crystal	system	method	remark	log10(θ) at adsorption-desorption equilibrium for the intact molecule, 250 °C, reactions ignored
methylated amorphous SiO2 as a model for SiOCH, with 2.8 Si–CH3 nm⁻² and 1.4 OH nm⁻²	butylphosphonic acid adsorbed, 1.45 nm² cell, gas at 10 Pa	transition-state theory on rev-vdW-DF2//r2SCAN+rVV10	not checked against measurements; one patch of a glass that a learned potential made; the slab may have a lower form	-4.6
NH2/NH-terminated amorphous Si3N4 (4.3 NH2/nm², 4.3 NH/nm²)	tetrakis(dimethylamido)molybdenum adsorbed on a full inhibitor layer of acetylacetone (enol) (bound by Hacac + NH2* → C5H7O2* + NH3; 3.4 per nm²), less one molecule per cell,, 1.16 nm² cell, gas at 10 Pa	transition-state theory on optB88-vdW//r2SCAN+rVV10	not checked against measurements; one patch of a glass that a learned potential made; the slab has a lower form; with estimated vibrations	-3.8
bare W(110)	(cyclopentadienyl)tris(dimethylamido)hafnium adsorbed on a full inhibitor layer of octylphosphonic acid (bound by OctPO3H2 → PC8H18O3* + ½ H2; 5.4 per nm²), 1.48 nm² cell, gas at 10 Pa	transition-state theory on r2SCAN+rVV10	not checked against measurements; with estimated vibrations	-10.7
clean Ru(0001)	H2O adsorbed on a full inhibitor layer of butylphosphonic acid (bound by BuPO3H2 → PC4H10O3* + ½ H2; 5.7 per nm²), 1.57 nm² cell, gas at 10 Pa	transition-state theory on r2SCAN+rVV10	this method missed its lab check on layers' densities and losses; includes a rearrangement of the surface	-7.7